At the MACE-MPA-0 (machine-learned potential) level, Sn substituting for As (site 2 of 2) in Ga2AsSb (space group P1) (1 in 8) shows a substitution energy of 0.89 eV.
According to MS-PBEl, the S_O defect (site 2 of 4) in O4Sc2Zn (space group R3m) (1 out of 16) (remark: doubtful: it includes the strain energy of another functional's geometry) has a substitution energy of 3.42 eV.
According to PBEsol, the Lu_V defect (site 3 of 3) in V5S8 (pentavanadium octasulfide) (space group C2/m) (1 out of 10) has a substitution energy of -1.03 eV.
At the HSE06 level, Sn substituting for Sb (next to 3 Ga and 1 In) in InGa5Sb6 (space group P2) (1 in 12) (remark: doubtful: it includes the strain energy of another functional's geometry) shows a substitution energy of 1.00 eV.
At the SevenNet-l3i5 (machine-learned potential) level, the Cd_Zn defect in Cu2O4SnZn (space group C2/m) (1 out of 4) shows a substitution energy of 0.66 eV.
At the BEEF-vdW level, the Nb_Hf defect (next to 3 C and 3 N) in C2Hf2NZr (space group P3m1) (1 out of 8) shows a substitution energy of 1.26 eV.
According to HSE06, the Nb_Zn defect in stannite CZGS (1 out of 5) (remark: doubtful: it includes the strain energy of another functional's geometry) has a substitution energy of 2.12 eV.
According to HSE06, the In_Sn defect in AsMgPSn (space group I212121) (1 out of 8) (remark: doubtful: it includes the strain energy of another functional's geometry) has a substitution energy of 0.81 eV.
According to r2SCAN, Ir substituting for Ta in KTaO3 (space group Pm-3m) (1 in 7) (remark: doubtful: two programs disagree under PBEsol) has a substitution energy of 9.26 eV.
According to GAM, the Ni_Ga defect (site 2 of 2) in CdGa4O7 (space group C2/c) (1 out of 8) (remark: doubtful: it includes the strain energy of another functional's geometry) has a substitution energy of 4.13 eV.
At the PET-OMat-S (machine-learned potential) level, the Al_Zr defect in Se4TiZr (space group P2/m) (1 out of 4) (remark: doubtful: it includes the strain energy of another functional's geometry) shows a substitution energy of 2.48 eV.
According to r²SCAN+D3(BJ)-ATM+SOC, the Hf_Ti defect in NTi2Zr (space group Cmmm) (1 out of 18) (remark: doubtful: it includes the strain energy of another functional's geometry) has a substitution energy of 0.25 eV.